First-principles data

Task: estimate the r2SCAN+rVV10 result for Co2HfTe3 (P21/m).
Answer: magnetic moment 0.0 Bohr magnetons per atom

Task: estimate the r2SCAN result for Hf3Mn2Si3 (Cmcm).
Answer: magnetic moment 0.0 Bohr magnetons per atom

Q: What does r2SCAN+rVV10 give for AuBa4Ir (C2/c)?
A: The magnetic moment is 0.1 Bohr magnetons per atom.

Q: What does r2SCAN give for O6PdRh2Zn (Cmmm)?
A: The magnetic moment is 0.2 Bohr magnetons per atom.